Calculated properties

Mn2TeO6 (space group P312) was studied in DFT-r2SCAN, where its formation energy equals -1.64 eV per atom.

Within r²SCAN+rVV10, Cs2RhOCl5 (space group Cmcm) is found to have a net magnetic moment of 0.00 μB per atom.